Calculated properties

Hf2PSe2 (R-3m), sheet, 2 layers / rVV10 / cleavage energy 0.47 J m⁻²